| crystal | case | theory | remark | Cu 2p3/2 BE (vs. E_F, one-point calibration to experiment) [eV] | XPS chemical shift of Cu 2p3/2 from the substrate component [eV] |
|---|---|---|---|---|---|
| uncovered (111) face of copper | surface Cu atom (bonded to 9 Cu, and to Mo of the adsorbate; 0.2 Å below the adsorbate-free surface's top heavy atom) beside the adsorbed product of the step MoCl4* → MoCl3* + Cl* (earlier: MoCl5 dissociates at its bond to Cl), coverage 1.14 × 10¹⁴ cm⁻² | PBEsol ΔSCF on r²SCAN+rVV10 geometries | its lab check passed, but had no case like this; the product may have lower forms | 933.00 | 0.19 |